Calculated properties

Ta replacing Al at the Σ = 11 (113)[1-10] symmetrical tilt grain boundary in Cu3Au-type Al<sub>3</sub>Sc (boundary loaded with 1.81 solute atoms per nm²) was studied in DFT (r2SCAN), where its minimum Ta-Al distance equals 2.87 Å, its minimum Ta-Sc distance equals 2.89 Å, its q<sub>Bader</sub>(Ta solute) equals -0.64 e and its normal expansion relative to the clean grain boundary equals 0.06 Å.